Simulation summary

Within GFN1-xTB (tight binding), GaB4N2P3 (space group #160) is found to have a density of states within about 0.2 eV of the Fermi level of 0.129 states/eV per atom.
Within PBEsol+SOC, Mn8Cr (space group I4/mmm) is found to have a calculated band gap of 0.0 eV.
Within PET-MAD-S 1.6+D3(BJ) (machine-learned potential), C20Br14N4 (space group P-1) (at 3 GPa) is found to have a volume of 16 Å³ per atom.
HfCrN (space group #129) was studied in r2SCAN, where its calculated band gap equals 0.0 eV.
Cd3Al2P4 (space group #15) was studied in PBEsol, where its bulk modulus equals 45 GPa.
Within LDA, FeIrPt6 (space group #139) is found to have a volume of 14 Å³ per atom.
Within r2SCAN, BaSr3Zr4O12 (space group #111) (+1% biaxial strain parallel to (001)) is found to have a volume of 14 Å³ per atom.
As2S7 (space group P-1) (on the lattice of P2S7) was studied in PBE0, where its calculated smallest direct gap equals 2.819 eV.
C5H5BrNO4Re (space group P-1) (at 2 GPa) was studied in rVV10, where its longest distance from Br to its first shell of neighbours equals 1.899 Å and its change in volume equals -8.827 %.
VNO2F6 (space group Cmmm) was studied in HSE06+D3, where its volume equals 13 Å³ per atom.
Zr2S3 (space group #12) (-2.25% uniaxial deformation along [100]) was studied in r2SCAN, where its density of states within about 0.2 eV of the Fermi level equals 0.453 states/eV per atom, its energy relative to the unstrained cell equals 4.063 meV/atom and its uniaxial stress, positive in tension equals -2.845 GPa.
Within HSE06, GaAlPAs (space group Pmm2) is found to have a calculated smallest direct gap of 2.160 eV.
Cd7Se6Te (space group R3m) was studied in Stillinger-Weber (force field), where its lowest optical phonon at the zone centre (negative if imaginary) equals 27.89 cm⁻¹.
C3H5I5NNb (space group Pna21) was studied in r2SCAN+rVV10, where its hole mass (harmonic mean over directions) equals 3.337 m_e.
Measurements on LiCrS2 (P-3m1) find an ordered moment of 2.26 μB (for Cr, powder neutron diffraction). LiCrS2 (space group #12) was studied in LDA (VWN), where its hole mass (harmonic mean over directions) equals 1.344 m_e and its largest spin moment on one atom equals 2.518 μB.
ZrCo3Al2 (space group #123) was studied in HISS, where its calculated band gap equals 0.0 eV.
SO3 (space group #14) (+3% biaxial strain parallel to (001)) was studied in LDA, where its calculated band gap equals 5.4 eV.
Sc3Hf2N4 (space group #166) (+1% uniaxial deformation along [0001]) was studied in PET-OMat-S (machine-learned potential), where its volume equals 13 Å³ per atom.
AgCu5 (space group #155) was studied in r2SCAN, where its formation energy equals 0.1 eV per atom.
MnCoLi2 (space group #123) was studied in rVV10, where its density of states within about 0.2 eV of the Fermi level equals 0.644 states/eV per atom, its mean Fermi velocity equals 3.208 10⁵ m/s, its spin polarisation near the Fermi level equals -22.36 %, its largest spin moment on one atom equals 3.112 μB, its magnetocrystalline anisotropy (positive for an easy axis) equals -0.030 meV/atom and its magnetocrystalline anisotropy per volume (positive for an easy axis) equals -0.374 MJ/m³.
ScTaS4 (space group #10) was studied in r2SCAN+D3(BJ), where its calculated smallest direct gap equals 0.435 eV.
Within r2SCAN, ZrNb2MoB4 (space group #166) is found to have a formation energy of -0.6 eV per atom.
Within r2SCAN+D3(BJ), C12H4F4Cl2Se2 (space group P-1) is found to have a formation energy of -0.3 eV per atom.
Within LDA, SrScS2 (space group #166) (at the lattice parameters of CaScS2) is found to have a density of states within about 0.2 eV of the Fermi level of 0.362 states/eV per atom and a mean Fermi velocity of 6.020 10⁵ m/s.